First-principles data

bilayer of α-In2Se3-type Ga2Te3 (fourfold side down) sliding from AbBcA BcCaB to AbBcA CaAbC stacking, sites lettered from the bottom, anions in capitals by r²SCAN+rVV10 (remark: not checked against measurements; rough, as the gap is nearly or fully closed; a layer's own planes slip at some shifts, so it may keep its form only by symmetry) -> change in the electrostatic potential step (top vacuum minus bottom vacuum) 39.8 mV, 2D switchable OOP polarization (half the absolute change in dipole moment per area) 0.176 pC/m, interlayer binding energy (in AbBcA BcCaB stacking) 17.39 meV/Å²